HSE06 predicts that ilmenite CdSnO3 (R-3) has a theoretical smallest direct gap of 2.87 eV. As measured, it has a band gap of 3.07 eV (ilmenite).
r²SCANh gives monoclinic SrCaFeNbO6 (C2/c) a theoretical smallest direct gap of 2.46 eV, a density of 5.13 g/cc and an energy above the convex hull of competing phases of 27 meV atom⁻¹.
r2SCAN predicts that orthorhombic NiTiSiO5 (Pnma) has a theoretical smallest direct gap of 2.74 eV.
HSE06 gives triclinic Te15O32F24 (P1) a theoretical smallest direct gap of 3.25 eV, a density of 4.53 g/cc and an energy above the convex hull of competing phases of 2 meV atom⁻¹.